## NH2/NH-terminated amorphous Si3N4 (4.3 NH2/nm², 4.3 NH/nm²), reaction Ru(tmm)(CO)3 → Ru(tmm)(CO)2* + CO (Ru(tmm)(CO)3 = tricarbonyl(trimethylenemethane)ruthenium) at a full inhibitor layer of acetic acid (bound by AcOH + NH2* → C2H3O2* + NH3; 4.3 per nm²), 1.16 nm² cell, gas at 10 Pa
transition-state theory on ωB97M-V//r2SCAN+rVV10 results
remark: not checked against measurements; a spectator ligand has slipped on or left its metal; from a constrained structure, not a true saddle; its edge-sharing tetrahedra may be unusually reactive; one patch of a glass that a learned potential made; the constraint may raise the top; the slab has a lower form; the true top may be higher; with estimated vibrations
log10(k/s⁻¹) from the adsorbed state at 250 °C: -7.0

## amorphous SiO2 surface bearing 4.1 OH groups per nm², reaction O-H* + Hf(MeCp)2Me(OMe) → O-Hf(MeCp)2Me* + MeOH (Hf(MeCp)2Me(OMe) = methoxo(methyl)bis(methylcyclopentadienyl)hafnium) at a full inhibitor layer of acetic acid (bound by AcOH + OH* → C2H3O2* + H2O; 3.4 per nm²), less one molecule per cell,, 1.45 nm² cell, gas at 10 Pa
transition-state theory on ωB97M-V//r2SCAN+rVV10 results
remark: not checked against measurements; one patch of a glass that a learned potential made; the slab has a lower form; with estimated vibrations
log10(k/s⁻¹) from the adsorbed state at 250 °C: 2.1

## amorphous HfO2 with 6.7 OH per nm², reaction O-H* + HfCpCl3 → O-HfCl3* + CpH (HfCpCl3 = trichloro(cyclopentadienyl)hafnium) at a full inhibitor layer of (dimethylamino)trimethylsilane (bound by SiMe3(NMe2) + H* → SiC3H9* + C2H7N; 2.5 per nm²), less one molecule per cell,, 1.19 nm² cell, gas at 10 Pa
transition-state theory on optB88-vdW//r2SCAN+rVV10 results
remark: not checked against measurements; one patch of a glass that a learned potential made; with estimated vibrations
log10(k/s⁻¹) from the adsorbed state at 250 °C: 3.6

## amorphous Al2O3 with 7.2 OH per nm², reaction MoCl5 → MoCl4* + Cl* at a full inhibitor layer of hexafluoroacetylacetone (enol) (bound by Hhfac + OH* → C5HO2F6* + H2O; 2.7 per nm²), less one molecule per cell,, 1.11 nm² cell, gas at 10 Pa
transition-state theory on rev-vdW-DF2//r2SCAN+rVV10 results
remark: not checked against measurements; one patch of a glass that a learned potential made; the slab has a lower form; with estimated vibrations
log10(k/s⁻¹) from the adsorbed state at 400 °C: 7.1